Simulation summary

bare Au(111), ordered monolayer of the thiol C10H5F17S (R-SH → RS* + ½ H2, R = 1H,1H,2H,2H-perfluorodecyl), 2.75 molecules per nm², 1 per cell
functional: BEEF-vdW on rev-vdW-DF2 geometries
remark: not checked against measurements; without the herringbone reconstruction
WF of the uncoated surface: 5.37 eV